Computed values

The recoil ejection of I from the surface of initially bare Cu(111), then modified (added I: 6.1 per nm²) (kick along the outward normal to the I atom, which has 3 I-Cu bonds to the surface and is outermost, 0.66 nm² cell at 0 K, one trajectory after a recoil of 3.1 eV) was studied in r2SCAN molecular dynamics (remark: may be off, as the trajectory didn't conserve energy well), where its outward normal displacement of I at t = 24.77 fs equals 0.52 Å, its outward normal displacement of I at t = 53.92 fs equals 1.05 Å, its outward normal displacement of I at t = 88.52 fs equals 1.57 Å, its outward normal displacement of I at t = 124.4 fs equals 2.02 Å, its outward normal displacement of I at t = 178.2 fs equals 2.55 Å and its outward normal displacement of I at t = 237.99 fs equals 3.02 Å.